{"compound": "Gd4Al4O11", "space_group": "#1", "method": "r2SCAN", "average Bader volume per Gd atom [Å^3]": 14.1, "average Bader volume per Al atom [Å^3]": 4.9, "average Bader volume per O atom [Å^3]": 11.8}